Simulation summary

1. ligand redistribution In(CH3)3(g) + BBr3(g) → In(CH3)2Br(g) + BBr2CH3(g): PBE0-D3(BJ)//ωB97X-D3(BJ) (remark: not checked against measurements) ΔH‡(298 K) relative to separated reactants on the singlet surface 10.9 kJ/mol